Computed values

Calculations on a surface Al atom (bonded to H and 3 O; 0.5 Å above the adsorbate-free surface's top heavy atom) beside the adsorbed product of the step SiH3* → SiH2* + H* (earlier: SiH3(NiPr2) dissociates at its bond to NiPr2) on clean (0001)-oriented α-Al2O3 surface (coverage 0.73 per nm²) with HSE06 ΔSCF on r2SCAN+rVV10 geometries (remark: its lab check passed, but had no case like this; the product may have lower forms) yield a core-level Al 2p3/2 binding-energy shift (relative to the substrate's own line) of -1.24 eV.